Calculated properties

At the r2SCAN molecular dynamics level, the recoil ejection of SiF3 from the surface of H-terminated Si(100)-(2×1) (one H per dimer atom) after addition of 3.4 HF per nm² (T = 0 K, supercell area 1.18 nm², one trajectory following a 4.776 eV outward normal recoil of the whole SiF3 species, with its Si atom 1.08 Å deeper than the topmost atom and 1 Si–Si bond to the surface) shows an outward normal displacement Δz of SiF3 at 16.3 fs of 0.52 Å, an outward normal displacement Δz of SiF3 at 34.3 fs of 1.02 Å, an outward normal displacement Δz of SiF3 at 55.3 fs of 1.51 Å, an outward normal displacement Δz of SiF3 at 85.3 fs of 2.02 Å and an outward normal displacement Δz of SiF3 at 134.8 fs of 2.50 Å.